With r²SCAN+rVV10, we obtain for trigonal As2 Se3 [#164] an electron effective mass m* of 0.16 mₑ. In experiments on As2 Se3 (phase not stated), the electron mass is 0.36 m_e.
With r2SCAN meta-GGA, we obtain for orthorhombic Be1 Cs1 O4 P1 [#62] an electron effective mass m* of 0.50 mₑ.